formula & method & remark & E° vs SHE [V] \\
\hline
aqueous half-reaction [TiOF2(OH)2]²⁻ + H2O + H⁺ + e⁻ ⇌ [TiF2(OH)3(H2O)]²⁻ & r²SCAN-D4/SMD//B3LYP-D4 with 12 explicit outer waters & the method's mean absolute error on like measurements is 0.30 V & -1.12 \\
[WO2F2(OH)2]²⁻(aq) + H⁺(aq) + e⁻ ⇌ [WOF2(OH)3]²⁻(aq) & LC-ωPBE-D3(BJ)/SMD//B3LYP-D4 with no outer waters & the same calculation in ωB97M-V/SMD missed its lab check; the method's mean absolute error on like measurements is 0.44 V & -0.42 \\
[TiOF3(OH)]²⁻(aq) + H⁺(aq) + e⁻ ⇌ [TiF3(OH)2]²⁻(aq) & PBE0-D3(BJ)/SMD//B3LYP-D4 with no outer waters & the same calculation in ωB97M-V/SMD missed its lab check; the method's mean absolute error on like measurements is 0.38 V & -0.78 \\
the aqueous half-reaction [WO2F3(OH)]²⁻ + e⁻ ⇌ [WO2F3(OH)]³⁻ & PBE0-D3(BJ)/SMD//B3LYP-D4 with no outer waters and a literature proton hydration energy & the same calculation in ωB97M-V/SMD missed its lab check; the method's mean absolute error on like measurements is 0.38 V & -2.23 \\
aqueous half-reaction [WO2F3(H2O)]⁻ + H⁺ + e⁻ → [WOF3(OH)(H2O)]⁻ & LC-ωPBE-D3(BJ)/SMD//B3LYP-D4 with no outer waters & the same calculation in ωB97M-V/SMD missed its lab check; the method's mean absolute error on like measurements is 0.44 V & -0.34 \\
the aqueous half-reaction [WOF3(OH)(H2O)]⁻ + H⁺ + e⁻ ⇌ [WF3(OH)2(H2O)]⁻ & LC-ωPBE-D3(BJ)/SMD//B3LYP-D4 with no outer waters & the same calculation in ωB97M-V/SMD missed its lab check; the method's mean absolute error on like measurements is 0.44 V; a species may have a lower form & -0.91 \\